Compound	Case	Functional	Remark	Result
near-interface Si dangling-bond defect backed by one N and two C at nitrided SiO2 on 4H-SiC(11-20)	0.6 Å into the 4H-SiC from interface 1, total charge 0, reaction: Si• + NH3 → Si-NH2 + H	RPBE + transition-state theory with a kT/h prefactor	one path at one site in one model; the bonds that change differ from those named; not checked against measurements	base-10 logarithm of the zero-point-corrected forward rate in s⁻¹ at 125 °C -0.9; base-10 logarithm of the zero-point-corrected forward rate in s⁻¹ at 400 °C 5.0
N vacancy near the interface of Si₃N₄ on polar GaN surfaces	1.5 Å into the amorphous Si3N4 from interface 1, the Ga face, (0001), of GaN against Si3N4, total charge +2, reaction: H in the N vacancy → the vacancy + H on a nearby anion	r²SCAN + transition-state theory with a kT/h prefactor	one path at one site in one model; not checked against measurements	base-10 logarithm of the zero-point-corrected forward rate in s⁻¹ at 125 °C -3.3; base-10 logarithm of the zero-point-corrected forward rate in s⁻¹ at 400 °C 3.6; log10 of the reverse-reaction rate per second with zero-point vibrational energy correction, 125 °C -11.8; log10 of the reverse-reaction rate per second with zero-point vibrational energy correction, 400 °C -1.4
unsaturated bond on a Si atom bonded to three other Si atoms, close to the interface of SiO₂ on Si(001)	0.7 Å into the Si from interface 2, total charge 0, reaction: Si• + H2 → Si-H + H	LC-ωPBE + transition-state theory with a kT/h prefactor	one path at one site in one model; the released atom ends up bonded, not free; an end point may not be fully relaxed; more than one step, with one saddle converged; the same calculation in HSE06 missed its lab check	base-10 logarithm of the zero-point-corrected forward rate in s⁻¹ at 125 °C 0.4; base-10 logarithm of the zero-point-corrected forward rate in s⁻¹ at 400 °C 5.7
regular Si-O bond near the interface of HfO2/SiO2 on Si0.75Ge0.25(001) strained to Si	0.5 Å into the amorphous SiO2 from interface 1, the upper (001) face of Si0.75Ge0.25 against SiO2, total charge 0, reaction: Si-O + H2 → Si-H + H-O	HSE06 + transition-state theory with a kT/h prefactor	one path at one site in one model; may include a change elsewhere in the stack; the reactants have a lower arrangement; not checked against measurements	base-10 logarithm of the zero-point-corrected forward rate in s⁻¹ at 125 °C -11.4; base-10 logarithm of the zero-point-corrected forward rate in s⁻¹ at 400 °C -1.2